Computed values

We ran PBEsol ΔSCF on r2SCAN+rVV10 geometries on a C atom (bonded to H, O and C) of gaseous butanal (single molecule in vacuum) and found that its C 1s ionization potential (IP, relative to vacuum, aligned to one experimental line) is 293.59 eV and its C 1s binding energy shift relative to C bonded to 4 H in gas-phase CH4 is 2.75 eV.
When the reaction Cl(g) → Cl(surface) on clean GaAs(110) surface after uptake of 4.4 Cl atoms/nm² (A = 1.35 nm² per surface cell) is calculated with RPBE//r2SCAN+rVV10 (remark: r2SCAN+rVV10 missed its lab check on metals; a rebuilt layer, which a real surface needn't reach), the avg. reaction energy, zero to current coverage is -2.77 eV.
We ran binary-encounter-Bethe (BEB) theory on Hartree-Fock orbitals with an ωB97M-V threshold on gaseous Cu(NHMe) (name: (methylamido)copper) (remark: not checked against measurements; Hartree-Fock's electronic state may differ from DFT's) and found that its total electron ionization (EI) cross-section maximum is 8.73 Å² and its electron energy at the ionization cross section maximum is 90 eV.
When a substitutional Zn dopant in germanium (defect charge -2, concentration 1e20 cm⁻³, carrier-phonon scattering not included) is calculated with PBEsol (partly with r2SCAN force constants) + T-matrix and Boltzmann transport (remark: the same calculation in r2SCAN missed its lab check on dopants that give free carriers; the host's gap nearly or wholly closes in this functional; sensitive to a small gap between the defect's levels), the mean phonon-defect scattering rate at 0.5 THz (force-constant perturbation only) is 0.039 ns⁻¹, the mean phonon-defect scattering rate at 1 THz (force-constant perturbation only) is 0.76 ns⁻¹, the mean phonon-defect scattering rate at 1.5 THz (force-constant perturbation only) is 10 ns⁻¹, the mean phonon-defect scattering rate at 2 THz (force-constant perturbation only) is 67 ns⁻¹, the mean phonon-defect scattering rate at 3 THz (force-constant perturbation only) is 40 ns⁻¹ and the mean phonon-defect scattering rate at 4 THz (force-constant perturbation only) is 2.8 ns⁻¹.
We ran ωB97M-V//ωB97X-D3(BJ) on the dissociation of GaClI into GaCl and I in the gas phase (remark: not checked against measurements) and found that its bond dissociation energy at 0 K is 0.76 eV.
We ran B3LYP-D4/C-PCM on Ge–O bond cleavage in Ge(OH)2F-OSiH3, a cluster model of oxidized SiGe, via acidic hydrolysis with H3O⁺ in aqueous solution (extra explicit waters: 3, etchant: 1 M, mechanism: associative) (remark: this method missed its lab check; probably too high, as the hydronium must stay beside the bond) and found that its free energy rise between the two structures that determine the ωB97M-V barrier (25 °C) is 49.2 kJ/mol.
We ran r2SCAN+rVV10 on germanium-doped Hf0.5Zr0.5O2, monoclinic P21/c polymorph, 6.25% cation-site doping (in-plane cell vectors of the polar phase's (001) plane scaled by -2% biaxial strain, own orientation of lowest energy, one special quasi-random Hf15Zr15Ge2O64 cell) (remark: not checked against measurements) and found that its energy relative to the polar orthorhombic Pca2_1 film is -33.1 meV per formula unit.
When the B + Ge system (two neutral atoms in free space) (lowest electronic state found, classical scattering, repulsive part of the potential, vs. center-of-mass energy) is calculated with scalar-relativistic LDA (remark: not checked against measurements), the MTCS at 100 eV is 2.03 Å², the MTCS at 300 eV is 1.10 Å², the MTCS at 1000 eV is 0.499 Å² and the MTCS at 3000 eV is 0.199 Å².
When an O atom (bonded to 2 In and 1 Ga at 1.85 to 2.20 Å) in amorphous mixed oxide of indium, gallium and zinc in the atomic proportions 3:1:2 (non-defective cell, melt-quench realization 3) is calculated with LAK on r2SCAN geometries (remark: such values missed their lab check; a learned potential made the glass), the ¹⁷O quadrupolar coupling constant C_Q is 4.61 MHz.
We ran ωB97M-V//ωB97X-D3(BJ) on the gas-phase ligand exchange NiCp2 + AlCl3 → NiCpCl + AlCpCl2 (remark: not checked against measurements) and found that its enthalpy of the activated complex at 298 K relative to the separated-reactant asymptote (triplet route, elementary step 1 of 2) is -27.7 kJ/mol.
When AlBrI on Al/Sc-terminated Al3Sc(111) is calculated with RPBE//rev-vdW-DF2 (remark: the same calculation in rev-vdW-DF2 missed its lab check), the ΔE_form (ref. Al(s), HBr(g), HI(g), H2(g)) is -2.73 eV.
We ran r2SCAN+rVV10 on (cyclopentadienyl)trimethoxohafnium adsorbed on bare Co(0001) (0.84 nm² cell) (remark: crowded by its periodic images) and found that its closest Hf···Co contact, Hf of the molecule to Co of the surface is 2.64 Å, its closest O···Co contact, O of the molecule to Co of the surface is 1.98 Å, its largest Hf-O bond stretch on adsorption is 16 % and its total Bader charge of the adsorbed molecule is -0.20 e.
We ran optB88-vdW//r2SCAN+rVV10 on the reaction Ru(EtCp)2 → C14H17Ru* + H* (by C-H scission, on the surface's metal atoms; Ru(EtCp)2 = bis(ethylcyclopentadienyl)ruthenium) at a full inhibitor layer of aniline (bound by aniline → C6H6N* + ½ H2; 4.5 per nm²) on pristine TiN(100) (slab cell with a surface area of 1.78 nm²) (remark: not checked against measurements; from a constrained structure, not a true saddle) and found that its apparent activation energy relative to the separated reactants is 2.30 eV, its ETS − EIS, with the adsorbed state as initial state (IS) is 3.01 eV and its inhibitor-induced shift in transition-state energy (inhibited minus uninhibited surface, each at its best site) is 2.09 eV.
When the reaction O-Si(nPr)Cl2* + H2O → O-Si(nPr)Cl(OH)* + HCl (co-reactant's ligand exchange; following O-H* + Si(nPr)Cl3 → O-Si(nPr)Cl2* + HCl; the grafted Si is bonded to one O of the surface) on OH-terminated amorphous SiO2 (4.1 OH/nm²) (lateral cell area of 1.45 nm²) is calculated with transition-state theory on ωB97M-V//r2SCAN+rVV10 (remark: r2SCAN+rVV10 missed its lab check on barriers; a lower path may exist; one patch of a glass that a learned potential made), the log10(rate/s⁻¹) per free site from the gas at 1 Torr, 100 °C is -4.1, the log10(rate/s⁻¹) per free site from the gas at 1 Torr, 200 °C is -3.0, the log10(rate/s⁻¹) per free site from the gas at 1 Torr, 300 °C is -2.2, the log10(rate/s⁻¹) per free site from the gas at 1 Torr, 400 °C is -1.7, the log10[k(100 °C)/s⁻¹], starting from the adsorbed state is 0.4 and the log10[k(200 °C)/s⁻¹], starting from the adsorbed state is 2.8.
When the gas-phase protolysis Ir(C2H4)2Cp + CH3OH → Ir(C2H4)2(CH3O) + CpH is calculated with transition-state theory with Eckart tunneling on PBE0-D3(BJ)//ωB97X-D3(BJ) (remark: the same calculation in ωB97M-V missed its lab check on rates), the log₁₀[k∞(100 °C)/(cm³ molec⁻¹ s⁻¹)] is -35.6, the log₁₀[k∞(200 °C)/(cm³ molec⁻¹ s⁻¹)] is -29.8, the log₁₀[k∞(300 °C)/(cm³ molec⁻¹ s⁻¹)] is -26.4 and the log₁₀[k∞(400 °C)/(cm³ molec⁻¹ s⁻¹)] is -24.5.
When H-doped 180° (010) domain wall (H on the O site) in the polar orthorhombic Pca2_1 phase of HfO2 (Pbca-like wall, tetragonal distortion reversed, polar layers in registry, charge state +1, defect at (0.25, 0.25, 0.25) in the nonpolar parent cell, 4-fold coordinated O site, one defect per 53 Å² of wall area) is calculated with PBEsol on r2SCAN+rVV10 geometries (remark: not checked against measurements; uncorrected for its images' field, which can attract the wall), the defect–domain-wall binding energy (positive = attractive) is -0.001 eV and the absolute energy difference between the two domains is 0.000 eV.